Computed values

[SG4] WNiGa [Cmmm], keeping the WNiAl lattice: near-Fermi-level density of states (DOS, window half-width ≈ 0.2 eV) = 0.587 states/eV per atom